DFT results

r²SCAN run on Ba3Y2Ir2O12 [No. 224] (remark: the magnetic order is undecided) finished: magnetic moment per atom = 0.00 μ_B/atom
r²SCAN+U run on BaSrFeWO6 [No. 8] finished: average volume per atom = 13.2 Å³ per atom
r²SCAN+U run on Ni3IrO6 [No. 146] finished: crystal density = 7.69 g/cm3
LDA run on CoRhBi3 [No. 65] finished: average volume per atom = 21.9 Å³ per atom
HSE06 run on Mn2TiO6 [No. 136] finished: maximum local magnetic moment = 2.54 Bohr magnetons, magnetization = 0.00 T, E(lowest non-FM order) − E(FM) = -17 meV per magnetic atom
r²SCAN run on Fe6TeO12 [No. 148] finished: spin-spiral energy gain over the lowest collinear state = 0.0 meV per magnetic atom, spin-spiral rotation angle per unit length = 0 ° per nm, canting angle from collinear alignment of the spin spiral's closest spins that rotate relative to each other = 0.00 °
r²SCAN+rVV10 run on ScC3N5 [No. 1] finished: formation energy = -0.51 eV per atom
r²SCAN run on LaCoAl4 [Pmma] finished: bulk modulus K = 90 GPa
r²SCAN run on VAu2N [No. 12] finished: average volume per atom = 13.5 Å³ per atom
r²SCAN+DMFT at 600 K with a fixed double counting run on NiPd6Hg5 [No. 129] finished: relative DMFT spectral weight of the magnetic ions at the poorer gap edge (taken as 0 for no gap or a gap set by a wide band) = 0.00 %
r²SCAN+rVV10 run on Rh2SiSe5 [No. 8] finished: formation energy = -0.45 eV per atom
r²SCAN run on NbGe3 [F222] finished: crystal density = 7.65 g/cm3, energy relative to competing phases = 129 meV atom⁻¹, E_coh = 4.64 eV per atom, DOS at EF = 0.42 per eV per atom
r²SCAN run on Ag3Cu4O8 [No. 2] finished: formation energy = -0.46 eV per atom
AFQMC on cohesion (against r²SCAN) run on Zn2InAsN4 [I-42m] finished: ΔE_coh (AFQMC − DFT) = 0.08 eV per atom
r²SCAN+U run on Li2MgFeO4 [C2221] finished: computed Eg^dir = 1.20 eV
r²SCAN run on Zn2SiO4-III finished: shear elastic modulus = 38 GPa, modulus of elasticity = 99 GPa